Simulation summary

DFT-HSE06 run on monoclinic ZnAl2Te4 (space group #7) finished: magnetization M = 0.00 μ_B/atom
a learned potential, on a structure that the potential relaxed and DFT didn't run on KBeSb (space group P63/mmc) finished: equilibrium volume V_0 from ML force field relaxation only (no DFT relaxation) = 26.94 Å^3/atom, E_f (MLIP energy and geometry, not DFT-relaxed) = -0.342 eV atom⁻¹, MLIP energy above competing phases (MLIP-relaxed structure, no DFT relaxation) = -9 meV atom⁻¹
DFT-r2SCAN run on rhombohedral YSc(BO3)2 (space group #148) finished: static dielectric constant κ = 12.8
r2SCAN+rVV10 run on cubic Hg6CdAs4Br6 (space group #205) finished: m_e* = 1.66 mₑ
DFT-PBEsol run on CaGa3AlThN6 (space group P1) finished: heat of formation = -0.95 eV atom⁻¹
HSE06+D3 run on orthorhombic Sb2TeS5 (space group #63) finished: heat of formation = -0.03 eV atom⁻¹
r2SCAN+rVV10 run on triclinic Pb5Bi4Ge2Te13 (space group #2) finished: crystallographic density D_x = 7.44 g/cm^3, decomposition energy (negative if stable) = 50 meV atom⁻¹, cohesive energy = 3.05 eV atom⁻¹
r2SCAN+rVV10, for the best-conducting or the mean polarisation run on Ta3Te2 (space group I4/mmm) (remark: above a zero of ε1 at 0.98 eV that is too damped to count) finished: lowest plasmon resonance energy (max-conductivity or avg. polarization) = 20.23 eV
DFT-r2SCAN run on tetragonal MoFe2Si5 (space group #118) finished: shear modulus = 124 GPa, elastic modulus = 299 GPa
r2SCAN+rVV10 run on trigonal RbAu3SnSi2Te6 (space group #143) finished: mean atomic volume = 32.2 Å^3/atom
Meep, on r2SCAN run on orthorhombic MoAlGe (space group #43), gap: HSE06, wavelength: 365, period: 100, width: 30, height: 150 finished: wire-grid polarisation extinction ratio for 365 nm light = 42.9 dB, wire-grid polarizer transmittance at 365 nm = 59 %
DFT-r2SCAN run on cubic PtAg3 (space group #221) finished: shear modulus = 37 GPa, elastic modulus = 102 GPa
r2SCAN, of the electrons alone, at long wavelengths run on Zn2SiO4 (space group Fd-3m) finished: linear birefringence = 0.000, refractive index = 1.911 [experimental value: Zn2SiO4 (willemite, R-3): size of the birefringence 0.03 (at 589 nm), refractive index 1.7 (single crystal, at 589 nm, single value for birefringent crystal)]
derived from perturbation theory for the dielectric response (r2SCAN) run on trigonal WSeS (space group #157) finished: greatest of the three principal refractive indices = 4.10, average transverse effective charge of tungsten = 2.13 e
DFT-r2SCAN run on rhombohedral Ti2Nb2C3N (space group #166) finished: bulk elastic modulus = 293 GPa
r2SCAN+U+rVV10 run on 2H-BaNiO3, temperature: 300 finished: κ_L along c at room temperature (r2SCAN+U, phonon BTE) = 44.13 W m⁻¹ K⁻¹